DFT results

With G0W0@r²SCAN, with spin-orbit coupling where it matters, at 300 K, we obtain for Ra$_{6}$Zr$_{2}$Ti$_{3}$SnO$_{18}$ (#164) (start: r²SCAN, carriers: holes) a valence-band density of states mass from G₀W₀ of 1.53 m0.

Calculations on La3Mg2TaO9 (P21/c) with r2SCAN yield a calculated density of 6.89 g/cm3, an energy above the lowest-energy combination of other phases of -1 meV atom⁻¹ and a cohesive energy of 6.72 eV atom⁻¹.

Calculations on a HfTi$_{2}$O$_{6}$(31$\bar{1}$) slab (#14) with r2SCAN yield a surface energy γ of 0.8 J m⁻².

With r2SCAN, we obtain for Cs$_{2}$BiSb (#19) an average volume per atom of 50 A^3/atom.

With r²SCAN+rVV10, we obtain for CsRbBiSb (P212121) a calculated smallest direct gap of 0.49 eV.

With r²SCAN+rVV10, we obtain for a GeIrS(102) slab (#14) a surface energy γ of 1.6 J m⁻².

Calculations on the (210) surface of NbPtGe (Pnma) with r2SCAN yield a vacuum work function of 4.7 eV.

Calculations on a Cd$_{7}$In$_{6}$Si$_{4}$As$_{16}$(310) slab (#217) with r²SCAN+rVV10 (remark: perhaps lowered by a distortion) yield a surface energy γ of 0.7 J m⁻².

With r2SCAN, we obtain for Ca$_{5}$Al$_{2}$Sb$_{6}$ (#55) a formation energy from the elements of -0.9 eV atom⁻¹.

With r²SCAN+U, we obtain for Ca$_{3}$Mo$_{2}$O$_{7}$ (#9) a calculated density of 4.62 g/cm3 and an energy above the lowest-energy combination of other phases of 10 meV atom⁻¹.

Calculations on HoPd2B2C (I4/mmm) with r2SCAN (remark: 4f levels left out) yield a calculated band gap of 0.0 eV.

Calculations on the (110) surface of Ag3AsSe4 (Pmn21) with r²SCAN+rVV10 yield a surface energy γ of 0.3 J m⁻².

With r²SCAN+rVV10, we obtain for a Na$_{3}$AgTe$_{2}$(121) slab (#72) an IP of 4.3 eV.

With r2SCAN, we obtain for Zr$_{4}$CN$_{3}$ (#156) (spin-orbit: if heavy) a 300 K resistivity of 8-nm-wide square nanowires from r2SCAN, corrected for spin-orbit interaction where applicable of 45.0 μΩ·cm.

With r2SCAN, we obtain for La$_{2}$NbIr$_{3}$Be$_{12}$ (#191) a calculated density of 8.00 g/cm3, an energy above the lowest-energy combination of other phases of 40 meV atom⁻¹, a cohesive energy of 4.92 eV atom⁻¹ and a D(E$_{F}$) of 0.23 per eV per atom.

Calculations on Be$_{7}$B (#225) with PBEsol yield a net magnetic moment μ of 0.0 μB/atom.